Task: estimate the DFT (r2SCAN) result for Ru on Ta's site in amorphous Ta39Al14N47 (mean over sites) (remark: not checked against measurements; a learned potential made the glass; some hops don't start from their lowest state; sites were chosen for an easy hop of the host's atom).
Answer: Eb(solute–V_Ta), neighbouring pair, positive for attraction -0.51 eV, ΔE‡ for the hop into a neighboring Ta vacancy 1.04 eV and relative activation energy for vacancy hopping vs Ta (barrier difference less binding) -0.05 eV

Task: estimate the PBEsol on r²SCAN geometries result for ruthenium in place of an tantalum atom in amorphous Ta₅₀Si₂₀N₃₀ (unweighted average over sites) (remark: not checked against measurements; a learned potential made the glass; sites were chosen for an easy hop of the host's atom).
Answer: Eb(solute–V_Ta), neighbouring pair, positive for attraction -0.16 eV, ΔE‡ for the hop into a neighboring Ta vacancy 1.39 eV and relative activation energy for vacancy hopping vs Ta (barrier difference less binding) -0.20 eV

Q: What does DFT (r2SCAN) give for tungsten in place of an tantalum atom in amorphous Ni₅₀Ta₅₀ (unweighted average over sites) (remark: not checked against measurements; a learned potential made the glass; only 2 sites gave a value; sites were chosen for an easy hop of the host's atom)?
A: The Eb(solute–V_Ta), neighbouring pair, positive for attraction is -0.46 eV and the ΔE‡ for the hop into a neighboring Ta vacancy is 0.50 eV.

Q: What does DFT (r2SCAN) give for lanthanum in place of an tantalum atom in amorphous TaN (unweighted average over sites) (remark: not checked against measurements; a learned potential made the glass; some hops differ from the host atom's; some hops don't start from their lowest state; sites were chosen for an easy hop of the host's atom)?
A: The Eb(solute–V_Ta), neighbouring pair, positive for attraction is 2.03 eV.

Q: What does RPBE on r²SCAN geometries give for zirconium in place of an tantalum atom in amorphous Ta₄N₅ (unweighted average over sites) (remark: not checked against measurements; a learned potential made the glass; sites were chosen for an easy hop of the host's atom)?
A: The Eb(solute–V_Ta), neighbouring pair, positive for attraction is 0.10 eV, the ΔE‡ for the hop into a neighboring Ta vacancy is 0.86 eV and the relative activation energy for vacancy hopping vs Ta (barrier difference less binding) is -0.23 eV.

Task: estimate the RPBE on r²SCAN geometries result for iridium in place of an tantalum atom in amorphous Ta₇₅Si₂₅ (unweighted average over sites) (remark: not checked against measurements; a learned potential made the glass; sites were chosen for an easy hop of the host's atom).
Answer: Eb(solute–V_Ta), neighbouring pair, positive for attraction 0.05 eV, ΔE‡ for the hop into a neighboring Ta vacancy 1.20 eV and relative activation energy for vacancy hopping vs Ta (barrier difference less binding) 0.69 eV

Q: What does RPBE on r²SCAN geometries give for silicon in place of an tantalum atom in amorphous Ta₃₆Si₁₄N₅₀ (unweighted average over sites) (remark: not checked against measurements; a learned potential made the glass; only 1 site gave a value; sites were chosen for an easy hop of the host's atom)?
A: The Eb(solute–V_Ta), neighbouring pair, positive for attraction is 0.01 eV, the ΔE‡ for the hop into a neighboring Ta vacancy is 0.91 eV and the relative activation energy for vacancy hopping vs Ta (barrier difference less binding) is -0.12 eV.

Task: estimate the RPBE on r²SCAN geometries result for germanium in place of an tantalum atom in amorphous Ta₄N₅ (unweighted average over sites) (remark: not checked against measurements; a learned potential made the glass; sites were chosen for an easy hop of the host's atom).
Answer: Eb(solute–V_Ta), neighbouring pair, positive for attraction 0.05 eV, ΔE‡ for the hop into a neighboring Ta vacancy 0.85 eV and relative activation energy for vacancy hopping vs Ta (barrier difference less binding) -0.34 eV

Q: What does DFT (r2SCAN) give for beryllium in place of an tantalum atom in amorphous TaN (unweighted average over sites) (remark: not checked against measurements; a learned potential made the glass; some hops don't start from their lowest state; some hops differ from the host atom's; only 2 sites gave a value; sites were chosen for an easy hop of the host's atom)?
A: The Eb(solute–V_Ta), neighbouring pair, positive for attraction is 0.40 eV and the relative activation energy for vacancy hopping vs Ta (barrier difference less binding) is -1.19 eV.

Task: estimate the DFT (r2SCAN) result for magnesium in place of an tantalum atom in amorphous Cu₅₀Ta₅₀ (unweighted average over sites) (remark: not checked against measurements; a learned potential made the glass; only 1 site gave a value; sites were chosen for an easy hop of the host's atom).
Answer: Eb(solute–V_Ta), neighbouring pair, positive for attraction 0.73 eV and ΔE‡ for the hop into a neighboring Ta vacancy 0.14 eV

Task: estimate the RPBE on r²SCAN geometries result for copper in place of an tantalum atom in amorphous Ru₃₇Ta₃₇N₂₆ (unweighted average over sites) (remark: not checked against measurements; a learned potential made the glass; some hops don't start from their lowest state; some hops differ from the host atom's; only 2 sites gave a value; sites were chosen for an easy hop of the host's atom).
Answer: Eb(solute–V_Ta), neighbouring pair, positive for attraction -0.36 eV and relative activation energy for vacancy hopping vs Ta (barrier difference less binding) -0.84 eV

Task: estimate the DFT (r2SCAN) result for W on Ta's site in amorphous Cu50Ta50 (mean over sites) (remark: not checked against measurements; a learned potential made the glass; some hops don't start from their lowest state; only 2 sites gave a value; sites were chosen for an easy hop of the host's atom).
Answer: Eb(solute–V_Ta), neighbouring pair, positive for attraction -0.38 eV and ΔE‡ for the hop into a neighboring Ta vacancy 0.77 eV

Task: estimate the DFT (r2SCAN) result for magnesium in place of an tantalum atom in amorphous Ta₄N₅ (unweighted average over sites) (remark: not checked against measurements; a learned potential made the glass; some hops differ from the host atom's; only 2 sites gave a value; sites were chosen for an easy hop of the host's atom).
Answer: Eb(solute–V_Ta), neighbouring pair, positive for attraction -0.19 eV and relative activation energy for vacancy hopping vs Ta (barrier difference less binding) -0.76 eV

Q: What does RPBE on r²SCAN geometries give for copper in place of an tantalum atom in amorphous Ta₄₀W₃₅Si₂₅ (unweighted average over sites) (remark: not checked against measurements; a learned potential made the glass; only 1 site gave a value; sites were chosen for an easy hop of the host's atom)?
A: The Eb(solute–V_Ta), neighbouring pair, positive for attraction is 0.04 eV, the ΔE‡ for the hop into a neighboring Ta vacancy is 0.38 eV and the relative activation energy for vacancy hopping vs Ta (barrier difference less binding) is -0.08 eV.

Task: estimate the DFT (r2SCAN) result for boron in place of an tantalum atom in amorphous Ta₂N (unweighted average over sites) (remark: not checked against measurements; a learned potential made the glass; some hops don't start from their lowest state; some hops differ from the host atom's; only 2 sites gave a value; sites were chosen for an easy hop of the host's atom).
Answer: Eb(solute–V_Ta), neighbouring pair, positive for attraction -0.01 eV and relative activation energy for vacancy hopping vs Ta (barrier difference less binding) -0.54 eV

Task: estimate the PBEsol on r²SCAN geometries result for titanium in place of an tantalum atom in amorphous Ta₄N (unweighted average over sites) (remark: not checked against measurements; a learned potential made the glass; sites were chosen for an easy hop of the host's atom).
Answer: Eb(solute–V_Ta), neighbouring pair, positive for attraction -0.08 eV